rhombohedral AlLaO3 [No. 167], Y incorporated on the La sublattice, with the pure elements as reservoirs / rev-vdW-DF2 with HSE06 band edges (remark: not checked against measurements) / formation energy for EF in the middle of the band gap: 0.26 eV / ground-state defect charge for EF − EV = Eg/2: 0.00 e
the reaction H2O* + I* → HI* + OH* on Al-terminated Ni2Al3(10-11) / harmonic transition-state theory on rev-vdW-DF2 (remark: this method missed its lab check on barriers) / log10 of the reverse rate constant in s⁻¹ at 300 °C, per site at unit coverages: 11.7
amorphous HfO2 (6.7 OH per nm²) after substitution of F for OH at 3.3 per nm², recoil ejection of HfF2 from the surface, kick along the outward normal to the group HfF2 as a whole with ligands that it shared with its neighbours, which has 4 Hf-O and 1 F-Hf bonds to the surface and whose Hf lies 1.91 Å below the highest atom, 1.19 nm² cell at 0 K, one trajectory after a recoil of 13.9 eV, the departing fragment being the kicked atoms with any ligands that hung on them, less any that have broken away / r2SCAN molecular dynamics (remark: may be off, as the trajectory didn't conserve energy well; a learned potential made the glass) / rise of the leaving fragment at t = 14.8 fs: 0.51 Å / rise of the leaving fragment at t = 31.3 fs: 1.02 Å / rise of the leaving fragment at t = 50.8 fs: 1.52 Å / rise of the leaving fragment at t = 74.8 fs: 2.01 Å / rise of the leaving fragment at t = 110.8 fs: 2.51 Å / rise of the leaving fragment at t = 175.3 fs: 3.00 Å
unpassivated diamond (100) 2×1 with symmetric dimers, surface C atom (bonded to H and 3 C; 0.1 Å above the adsorbate-free surface's top heavy atom) beside reacted AlMe2Cl (split into CH2AlCl (on C), CH3 (on C) and H (on C)), coverage 0.99 per nm² / r2SCAN on r2SCAN+rVV10 geometries (remark: other products may be lower) / ground-state QTAIM charge of C: 0.00 e / C Bader charge (core-hole state, incl. hole charge): -0.99 e
hydroxylated α-Al2O3(0001) (15.3 bridging OH/nm²), surface O atom (bonded to 2 Al, and to W of the adsorbate; accepting an H bond from O; level with the adsorbate-free surface's top heavy atom; one of 2 alike) beside the adsorbed product of the step O-H* + O-WF5* → (O)2WF4* + HF (earlier: WF6 binds at O-H and loses F as HF), coverage 0.73 per nm² / r2SCAN ΔSCF on r2SCAN+rVV10 geometries (remark: its lab check passed, but had no case like this; the product may have lower forms) / EB(O 1s) (adsorbate-free surface E_vac = 0, calibrated to one experimental line): 534.73 eV / O 1s chemical shift referenced to the substrate's own O 1s line: 0.49 eV / initial-state contribution to the substrate-referenced oxygen 1s binding-energy shift: 0.80 eV / final-state contribution to the O 1s core-level shift relative to the substrate peak: -0.31 eV
Zr in place of one Rh atom 4.0 Å below the Rh(110) surface / BEEF-vdW on rescaled rev-vdW-DF2 geometries (remark: the same calculation in rev-vdW-DF2 missed its lab check on pure metals) / substitution energy of Zr for Rh relative to bulk Zr and bulk Rh: -2.41 eV / solute segregation energy (zero at the corresponding site 5.2 Å deep, negative where this site is more stable): -0.13 eV
RuAl [Pm-3m], Ti-C pair (Ti on Al's site and interstitial C), CsCl type structure, 108-site supercell / RPBE on rescaled r2SCAN geometries (remark: not checked against measurements) / maximum binding energy among the configurations examined (attraction positive): 0.045 eV
interstitial O2 in amorphous In-Ga-O (In:Ga = 1:5), mean over sites beside voids / HSE06 (remark: a learned potential made the glass; not checked against measurements; only 4 of 8 sites gave a value; it may sooner change its charge at most sites; a lower hop is often missed; one hop doesn't show how mobile it is; the sites that gave a value needn't be typical) / lowest single-hop diffusion barrier for O2 (q = 0): 2.06 eV
monoclinic ZrO2, H interstitial defect complexed with La incorporated on the Zr sublattice, charge +1, spin 1/2, about C1 symmetry, nucleus: Zr with 7 O at 2.03 to 2.32 Å, 3.95 Å from the atom with the most spin / HSE06 (remark: a lower, rearranged state exists; the isotropic part lacks core polarization) / ⁹¹Zr anisotropic hyperfine coupling constant b (A∥ = a + 2b): -3.99 MHz
Ru atom inserted into amorphous ZrSiO4, charge +1, mean over cells / r2SCAN (remark: not checked against measurements; a learned potential made the glass; an electronic state is unsure) / Em for migration 10 Å away from the lowest-energy site: 1.66 eV
α-cristobalite SiO2(101) surface with 4.9 single silanol groups/nm², reaction O-H* + BCl3 + NMe3 → O-BCl2* + NMe3·HCl (first ligand exchange), 1.63 nm² cell / RPBE//r2SCAN+rVV10 (remark: not checked against measurements) / coadsorption energy of the two molecules before reaction (negative when bound): -0.61 eV / reaction energy ΔE at the best site sampled, with reactants and products at infinite separation: -0.73 eV
transition state of the gas-phase protolysis Ni(Me-amd)2 + HI → Ni(Me-amd)I + HMe-amd, singlet path, step 2 of 2; HMe-amd: N,N'-dimethylacetamidine, Me-amd: N,N'-dimethylacetamidinate / ωB97X-D3(BJ) (remark: spin-contaminated) / imag. freq. (abs. value): 47 cm^-1 / net Hirshfeld charge on the first reactant moiety: 0.35 e / magnitude of the fragment spin population of reactant 1: 0.04
beta-Ga2O3 [No. 12], O monovacancy complexed with Zr incorporated on the Ga sublattice, on the Ga site with 6 O neighbours at a mean 2.00 Å and the O site with 3 Ga neighbours at a mean 1.87 Å, net spin 0 μB at charge +1 and 1 μB at charge 0 / DD-r2SCAN (remark: the pair isn't bound at some charges; such barriers missed their lab check, and real ones can be far lower) / height of the crossing point above the initial-state minimum in the configuration coordinate diagram, electron capture at q = +1: 0.08 eV
Ce-doped zinc-blende ZnO (2.08% of cation sites) with 2.08% compensating cation vacancies, stress-free, one quasi-random Zn46CeO48 cell / LDA (remark: not checked against measurements) / E − Ewz: 13.7 meV per formula unit
In-Zn-O in the amorphous phase (In:Zn at. ratio 5:1), O atom (bonded to 4 In; 2.70 Å from the defect) at an O vacancy holding one H (charge +1; as H on metal; the missing O was bonded to 4 In; nearest metals In at 2.0 Å, In at 2.3 Å, In at 2.5 Å, In at 2.9 Å and Zn at 3.4 Å) / LAK on r2SCAN geometries (remark: such values missed their lab check; a learned potential made the glass) / ¹⁷O quadrupole coupling C_Q (eQV_zz/h): 3.85 MHz
diamond cubic Si [No. 227], Cu interstitial defect complexed with Sn at a substitutional site, charge 0, spin 1/2, about C2v symmetry, nucleus: Sn with 4 Si at 2.53 to 2.59 Å and 1 Cu at 2.77 Å, part of the defect, 2.77 Å from the atom with the most spin / DD-PBE0 on HSE06 geometries (remark: probably depends on the cell's size; the isotropic part lacks core polarization) / ¹¹⁹Sn isotropic hyperfine parameter: -244 MHz / anisotropic ¹¹⁹Sn hyperfine coupling constant b (A∥ = a + 2b): -0.74 MHz
a-InGaZnO (In:Ga:Zn = 2:1:2), Ga atom (bonded to 5 O at 1.83 to 2.09 Å), defect-free, quenched sample 7 / r2SCAN (remark: such values missed their lab check; a learned potential made the glass) / C_Q(⁷¹Ga): -18.4 MHz / EFG asymmetry parameter η: 0.71
cubic Mo [No. 229], W_Mo-H_i pair, 108-site supercell, 5.30 Å apart, sharing no host neighbours, H beside 4 Mo / r2SCAN (remark: not checked against measurements) / binding energy Eb (positive values indicate an attractive interaction): 0.002 eV
N out-diffusion at the Si/Ti-terminated TiSi(210) surface, axes b < c < a, the most weakly bound atom of an adsorbed layer of 10.3 N atoms/nm² (10 per cell), with the others left on the surface, from its most stable site up to 2.15 Å deep to that on the surface / r2SCAN+rVV10 on rescaled rev-vdW-DF2 geometries (remark: not checked against measurements; the layer reconstructs the surface, and other reconstructions may be lower) / overall activation barrier Ea (not ZPE-corrected): 2.01 eV
inward diffusion of H at the Si-terminated PtSi(011) surface, axes b < a < c, the most weakly bound atom of an adsorbed layer of 10.1 H atoms/nm² (8 per cell), with the others left on the surface, from its most stable site up to 2.37 Å deep to that 2.37 to 4.73 Å deep / rev-vdW-DF2 (remark: not checked against measurements) / overall activation barrier Ea (not ZPE-corrected): 0.38 eV / zero-point energy (ZPE) contribution to the activation barrier: 0.02 eV / pre-exponential factor k0 of the rate coefficient at 300 °C: 6.9e+12 s⁻¹
dissociation of adsorbed Al(N(CH3)2)Cl into adsorbed AlCl and N(CH3)2 on Al-terminated NiAl(100) / r2SCAN+rVV10//rev-vdW-DF2 (remark: the same calculation in rev-vdW-DF2 missed its lab check) / forward activation barrier from the adsorbed reactant: 1.02 eV
a shorted capacitor of polar (Pca21) Hf0.5Zr0.5O2 (111) between Rh(111) electrodes, 6 cation planes thick, ordered alloy, fcc Rh strained to fit the film, abrupt single-domain model, polarization counted from cubic fluorite, with 1/2 N added for each outermost cation at its top interface, at the bottom electrode / PBEsol with a finer k-mesh on r2SCAN+rVV10 geometries (remark: the same calculation in r2SCAN+rVV10 missed its lab check; includes any change in the interface's bonding) / change in electron barrier height on polarisation reversal (pointing away from the electrode minus towards it): -0.07 eV
wurtzite AlN [No. 186], Sr incorporated on the Al sublattice, charge +1, spin 1, about Cs symmetry, nucleus: N with 4 Al at 1.85 to 1.90 Å, 2.78 Å from the atom with the most spin, mean of 2 alike / HSE06 (remark: the sign means little, as η is near 1) / quadrupolar coupling constant CQ for nitrogen-14: 0.11 MHz / EFG asymmetry parameter η: 0.99
NiSi [Pnma], randomly placed Ga atoms on Si sites, 12.0 per 100 lattice sites, or 24% of the Si sites / r2SCAN on PBEsol geometries (remark: a cell changed shape, which a film might not allow) / density of states at the Fermi level: 0.23 states/(eV atom)